First-principles data

Cs2PbSbH (P21/m, #11) by PBEsol -> bulk modulus 14 GPa
HfTiZrS3Se3 (R3, #146) by PET-OMat-S+D3(BJ) (machine-learned potential) -> bulk modulus 41 GPa
YLuCl2Br4 (C2, #5) by rev-vdW-DF2 -> bulk modulus 12 GPa
SnAt2 (P63mc, #186) by rVV10 -> bulk modulus 18 GPa